ordered HgTe<sub>0.25</sub>Se<sub>0.75</sub> (P-43m, cubic) by PBE+D3(BJ) → energy of mixing from HgTe and HgSe in the F-43m structure 7.105 meV/atom